We ran DFT (r2SCAN) on Mo₂P₃Re (No. 189) and found that its volume is 14.3 Å³/atom.